Q: What does DFT (PBE) give for α-Si3N4 (+0.75% biaxial strain in the (0001) plane)?
A: The E_strain is 1.684 meV/atom and the avg. in-plane stress (+ = tension) is 3.507 GPa.

Q: What does DFT (PBE) give for LaH3 [Fm-3m] (remark: without LO-TO splitting)?
A: The ω_max(Γ) is 938 cm⁻¹.

Q: What does DFT (PBEsol) give for Zr3Mn8Si [P3m1] (-1.2% uniaxial strain along [0001])?
A: The a-axis lattice constant is 4.796 angstrom, the lattice parameter c is 7.835 angstrom, the ρ_calc is 7.886 g cm⁻³, the average nearest-neighbour interatomic distance is 2.473 angstrom, the minimum distance from Zr to its nearest neighbors is 2.712 angstrom and the largest Zr–ligand distance in the first coordination shell is 2.982 angstrom.

Task: estimate the WC result for Mo2Ni [P-3m1].
Answer: density of states within about 0.2 eV of the Fermi energy 1.091 states/eV per atom and average v_F 3.671 10⁵ m/s

Task: estimate the PBE+U result for Cs4Rb2V2O7 [P2_1/c].
Answer: largest on-site spin moment 0.940 μ_B

Task: estimate the DFT (PBE) result for LiInOTe [Pmm2] (-2.25% biaxial strain in the (001) plane, other dimensions held).
Answer: density of states within about 0.2 eV of the Fermi energy 0.255 states/eV per atom, average v_F 4.893 10⁵ m/s, E_strain 7.206 meV/atom and avg. in-plane stress (+ = tension) -2.419 GPa

Q: What does DFT (PBEsol) give for CsLaAl2As2 [Pm] (remark: doubtful: it includes the strain energy of another functional's geometry)?
A: The formation energy per atom is -0.45 eV atom⁻¹.

Q: What does CHGNet 0.3.0 (machine-learned potential) give for BaVO2S [P4/mmm] (remark: without LO-TO splitting)?
A: The ω_max(Γ) is 335 cm⁻¹.

Task: estimate the PET-OMat-S (machine-learned potential) result for HfMoCo4 [F-43m].
Answer: lowest q = 0 optical phonon frequency ν_opt (minus sign if imaginary) 29.75 cm⁻¹

Task: estimate the DFT (PBEsol) result for In2SbBi [P2_1/m] (+1.6% biaxial strain in the (001) plane) (remark: doubtful).
Answer: E_strain 2.476 meV/atom

Q: What does DFT-LDA give for Al2SeS [P-6m2] (-0.75% biaxial strain in the (0001) plane)?
A: The calculated E_g is 1.15 eV.

Q: What does WC give for a two-dimensional crystal of Hf2TeSeS2 (+1% biaxial strain in its plane)?
A: The calculated E_g is 0.72 eV.

Q: What does r2SCAN meta-GGA give for CuSn3O4 [Pmm2] (at 4.5 GPa)?
A: The density of states within about 0.2 eV of the Fermi energy is 0.258 states/eV per atom and the largest on-site spin moment is 0.000 μ_B.

Task: estimate the r2SCAN meta-GGA result for Si2CGe [P3m1].
Answer: density of states within about 0.2 eV of the Fermi energy 0.177 states/eV per atom

Task: estimate the DFT-LDA result for ReNbTe4 [P3m1] (at 3 GPa).
Answer: calculated E_g 0.00 eV

Task: estimate the AM05 result for Ti3N2O3 [Cmc21] (+0.8% biaxial strain in the (001) plane).
Answer: m_e* 1.41 m_e